{"formula": "Lu2RuSnO7", "sg": "No. 227", "case": "random substitutional alloy", "xc": "r²SCAN", "⟨dNN(Ru–O)⟩ [Å]": 2.00, "⟨dNN(Sn–O)⟩ [Å]": 2.04}
{"formula": "Be2SnGeP4", "sg": "No. 82", "case": "H in an interstitial position", "xc": "r2SCAN with HSE06 band edges", "(+/−) CTL above the VBM [eV]": 1.31, "(+/−) CTL below the CBM [eV]": 0.32}
{"formula": "BaAgTeF", "sg": "No. 129", "case": "(100) surface plane, outermost layer BaAgTeF, subsurface BaAgTeF", "xc": "r2SCAN+rVV10", "energy of occupied surface states above the valence band maximum [eV]": 0.34, "unoccupied surface-state depth (Ec − Ess) [eV]": 0.12, "azimuthally averaged tensile surface stress [N/m]": 0.0}
{"formula": "Sr2ScO3F", "sg": "No. 129", "case": "(101) surface plane, outermost layer O (out of ScO), subsurface Sc (out of ScO) and OF, from the bulk band edges", "xc": "r²SCAN", "valence band maximum below the vacuum level [eV]": 4.8}
{"formula": "chalcopyrite BeSnAs2", "case": "Sn antisite on the As site", "xc": "r2SCAN with HSE06 band edges", "0–0 transition energy for electron capture starting from charge state 0 [eV]": 0.82, "relaxation energy for electron capture in charge state 0 [eV]": 0.18, "mean phonon energy Eph for capture of an electron by the 0 charge state [meV]": 49, "Huang–Rhys factor S (lower bound, electron capture, q = 0)": 3.6, "classical electron capture barrier ΔEb (initial charge 0) [eV]": 0.58, "vertical emission energy for radiative electron capture by the 0 state [eV]": 0.64}
{"formula": "LaMg3Bi3", "sg": "No. 148", "case": "La antisite on the Mg site, in the growth limit that most favours this defect", "xc": "r2SCAN+rVV10 with HSE06 band edges", "ΔEf(q = +1) with the Fermi energy at the VBM [eV]": 1.32, "ΔEf(q = 0) with the Fermi energy at the VBM [eV]": 2.02, "ΔEf(q = -1) with the Fermi energy at the VBM [eV]": 3.18}
{"formula": "La2Pt4CuSi3", "sg": "P-4m2", "case": "(001) surface, ending in Si over 2 Pt", "xc": "r²SCAN", "work function φ [eV]": 4.7}
{"formula": "PrY3S6", "sg": "No. 11", "case": "(100) surface plane, outermost layer S, subsurface Y, from the bulk band edges", "xc": "r²SCAN", "remark": "4f levels left out", "conduction band minimum below the vacuum level [eV]": 4.0}
{"formula": "MgBeO2", "sg": "No. 33", "case": "(110) surface plane, outermost layer BeO, subsurface BeO, from the bulk band edges", "xc": "HSE", "valence band maximum below the vacuum level [eV]": 8.5}
{"formula": "calcium metagermanate garnet", "case": "Ge self-interstitial", "xc": "r2SCAN with HSE06 band edges", "remark": "further charges may be stable", "luminescence band width at room temperature for capture of an electron by the defect with charge +3 [eV]": 0.69}
{"formula": "indium monotelluride (InTe)", "sg": "No. 166", "case": "Se atom occupying a Te lattice site, in the growth limit that most favours this defect", "xc": "r2SCAN+rVV10 with HSE06 band edges", "ΔEf(q = 0) with the Fermi energy at the VBM [eV]": 0.09}
{"formula": "manganese fluorosilicate (MnSiF6)", "sg": "No. 148", "case": "(0001) surface plane, outermost layer a half layer of Mn, subsurface 3 F", "xc": "r2SCAN+U", "γ_surf [J/m^2]": 0.7}
{"formula": "SrS3", "sg": "Aea2", "case": "Br on S's site, site 8b at 0.14 0.17 0.64", "xc": "r2SCAN+rVV10 with HSE06 band edges", "remark": "further charges may be stable", "(0/−) CTL above the VBM [eV]": 0.32, "(0/−) CTL below the CBM [eV]": 1.70}
{"formula": "PtB2S4O16", "sg": "P-1", "case": "(-111) surface, ending in O (out of BO) over O, B (out of BO) and 4 O, from the bulk band edges", "xc": "r2SCAN+rVV10", "conduction band minimum below the vacuum level [eV]": 4.6}
{"formula": "silver(III) oxide (Ag2O3)", "sg": "No. 43", "case": "Cl atom occupying an O lattice site, 8a site (0, 0, 0.09), in equilibrium with the host's decomposition products", "xc": "r2SCAN with HSE06 band edges", "remark": "further charges may be stable", "defect formation energy at mid-gap [eV]": 1.05}
{"formula": "NaVSi2O6 pyroxene", "case": "(110) surface plane, outermost layer O, subsurface VO, from the bulk band edges", "xc": "HSE", "conduction band minimum below the vacuum level [eV]": 3.2}
{"formula": "ZnBe3Se4", "sg": "No. 215", "case": "Al atom occupying a Zn lattice site", "xc": "r2SCAN with HSE06 band edges", "(+/−) CTL above the VBM [eV]": 3.39, "(+/−) CTL below the CBM [eV]": 0.17}
{"formula": "2H-tungsten diselenide", "case": "P in an interstitial position", "xc": "r2SCAN+rVV10 with HSE06 band edges", "(+/0) CTL above the VBM [eV]": 0.03, "(+/0) CTL below the CBM [eV]": 1.47, "(0/−) CTL above the VBM [eV]": 0.23, "(0/−) CTL below the CBM [eV]": 1.27}
{"formula": "In2Ta3Cl9", "sg": "No. 12", "case": "In monovacancy, in the growth limit that most favours this defect", "xc": "r2SCAN+rVV10 with HSE06 band edges", "remark": "further charges may be stable", "defect formation energy at mid-gap [eV]": -0.34}
{"formula": "MnPt3Se8", "sg": "No. 166", "case": "(0001) surface plane, outermost layer 4 Se, subsurface MnPt3, from the bulk band edges", "xc": "HSE", "conduction band minimum below the vacuum level [eV]": 5.3}
{"formula": "Ba3ZnTiWO9", "sg": "No. 186", "case": "(10-10) surface plane, outermost layer a half layer of Ba2Zn2, subsurface O", "xc": "r²SCAN", "γ_surf [J/m^2]": 0.9}
{"formula": "2H-molybdenum disulfide", "sg": "No. 194", "case": "defect pair of a Se atom occupying a S lattice site and a S monovacancy", "xc": "r²SCAN", "remark": "Se_S–v_S(-1) has its parts in two layers; at or just beyond a band edge in HSE06", "(−/2−) CTL above the VBM [eV]": 1.24}
{"formula": "GeSiO4", "sg": "P3121", "case": "N on O's site, site 6c at 0.13 0.72 0.79", "xc": "r2SCAN with HSE06 band edges", "free-to-bound emission linewidth at room temperature (hole capture in charge state -1) [eV]": 0.78}
{"formula": "cubic yttrium oxide", "case": "defect pair of a Ca atom occupying an Y lattice site and an Y monovacancy", "xc": "PBE0", "pair binding energy ((Ca_Y-V_Y)′′′ formed from Ca_Y′ + V_Y′′, > 0 is attractive) [eV]": -0.27}
{"formula": "Zr4Fe4Si7", "sg": "I4/mmm", "case": "(210) surface, ending in ZrSi2 over Si", "xc": "r²SCAN", "outward displacement of the outermost Zr atoms relative to the slab centre [Å]": -0.21}
{"formula": "Al2Mo3O12", "sg": "Pbcn", "case": "(100) surface, ending in O over O and MoO, from the bulk band edges", "xc": "HSE", "valence band maximum below the vacuum level [eV]": 9.6}
{"formula": "Zr5AgSn3", "sg": "No. 193", "case": "(10-10) surface plane, outermost layer Sn, subsurface Zr", "xc": "r²SCAN", "work function φ [eV]": 4.2}
{"formula": "In2AlN3", "sg": "No. 36", "case": "N monovacancy, 8b position, fractional coordinates 0.15, 0.18, 0.6", "xc": "r2SCAN with HSE06 band edges", "0–0 transition energy for electron capture starting from charge state +2 [eV]": 1.62, "relaxation energy for electron capture in charge state +2 [eV]": 0.65, "mean phonon energy Eph for capture of an electron by the +2 charge state [meV]": 34, "Huang–Rhys factor S (lower bound, electron capture, q = +2)": 19.3, "classical electron capture barrier ΔEb (initial charge +2) [eV]": 0.36, "vertical emission energy for radiative electron capture by the +2 state [eV]": 0.97}
{"formula": "α-quartz germanium dioxide", "case": "defect pair of a Hf atom occupying a Ge lattice site and H in an interstitial position", "xc": "HSE", "metastable (+/0) CTL above the VBM [eV]": 5.37, "metastable (+/0) CTL below the CBM [eV]": 0.10}
{"formula": "La3Pd5Si", "sg": "No. 74", "case": "(101) surface plane, outermost layer Pd, subsurface La", "xc": "r²SCAN", "work function φ [eV]": 2.9}
{"formula": "InAlTe3", "sg": "No. 9", "case": "Al monovacancy", "xc": "r2SCAN+rVV10 with HSE06 band edges", "zero-phonon line energy E_ZPL for capture of a hole by the defect with charge -2 [eV]": 1.05, "lattice relaxation energy for hole capture by the -2 charge state [eV]": 0.52, "mean phonon energy Eph for capture of a hole by the -2 charge state [meV]": 8, "Huang–Rhys factor (lower bound) for hole capture in the -2 charge state": 65.2, "classical activation energy for non-radiative capture of a hole by the defect with charge -2 [eV]": 0.14, "emission maximum assuming radiative hole capture by a center of charge -2 [eV]": 0.53}
{"formula": "zinc-blende gallium arsenide", "case": "defect pair of a Be atom occupying a Ga lattice site and a Cu atom occupying a Ga lattice site", "xc": "r²SCAN", "pair binding energy ((Be_Ga-Cu_Ga)′ formed from Be_Ga′ + Cu_Ga^×, > 0 is attractive) [eV]": -0.12, "pair binding energy ((Be_Ga-Cu_Ga)′′ formed from Be_Ga′ + Cu_Ga′, > 0 is attractive) [eV]": -0.29, "pair binding energy ((Be_Ga-Cu_Ga)′′′ formed from Be_Ga′ + Cu_Ga′′, > 0 is attractive) [eV]": -0.57}